DFT results

## α-Al2O3 (R-3c), Si on Al's site next to interstitial H, charge +1, spin 1/2, about C1 symmetry, nucleus: Al with 6 O at 1.87 to 2.00 Å and 1 H at 1.91 Å, 1.91 Å from the atom with the most spin
HSE06 hybrid DFT results
remark: this charge is never the stable one
quadrupole coupling constant C_Q(²⁷Al): -1.29 MHz
asymmetry parameter η: 0.60
Voronoi spin population of the atom: 0.005 electrons
s-orbital spin population in the atom's PAW sphere: -0.003 electrons
p-orbital spin population in the atom's PAW sphere: 0.001 electrons
d-projected spin magnetization within the atom's PAW sphere: 0.007 electrons